| Compound | Space group | Functional | Magnetic moment per atom [μ_B/atom] |
|---|---|---|---|
| NaIn26As26I | No. 160 | HSEsol | 0.00 |